Calculated properties

## HoCeH₂I₄ (P-6m2)
r2SCAN+rVV10 results
net magnetic moment excluding Ho 4f moments: 1 μB per formula unit
magnetization excluding the Ho 4f moments: 0.053 T